Computed values

PBEsol on r2SCAN+rVV10 geometries gives a free-standing (100) film of 6 cation layers cut from polar orthorhombic (Pca21) Hf0.5Zr0.5O2 (polar axis c, Hf and Zr in alternate planes, 1×2 cell, bare, doped with 2 Ga for Hf and 1 O vacancy per 51 Å² cell, dopants in the outermost cation layer at the face with the lower vacuum level before doping) (remark: not checked against measurements; the doped film is only metastable) a solution energy (taking up β-Ga2O3 and giving off monoclinic HfO2) of -0.287 eV per Ga and a change on doping in the vacuum-level step (face with the higher vacuum level before doping minus face with the lower vacuum level before doping) of -0.23 eV.